Calculated properties

TaCo (space group Cmcm), (010) surface, 12.4 Å film; HSE (remark: doubtful: it includes the strain energy of another functional's geometry); surface formation energy: 3.0 J/m²
SnZn2AuSr (space group I4mm), (1 0 0)-oriented surface, 4.4 Å slab; GGA-PBEsol; surface formation energy: 0.8 J/m²
NiRu (space group P3m1), (11-20)-oriented surface, 6.6 Å slab; MACE-MPA-0 (machine-learned potential); surface formation energy: 2.6 J/m²
AgBaF6 (space group R-3m), (11-20)-oriented surface, 11.3 Å slab; r²SCAN; surface formation energy: 0.2 J/m²